Calculated properties

We ran r²SCAN on cubic Ir (Fm-3m) (sheared along [1-10] on (111), cell otherwise free to relax) (remark: past the first instability in r2SCAN) and found that its smallest iridium–iridium separation at maximum stress between atoms that were neighbours at zero strain is 2.63 Å and its longest Ir–Ir bond length at peak stress (bonds as defined in the unstrained crystal) is 2.92 Å.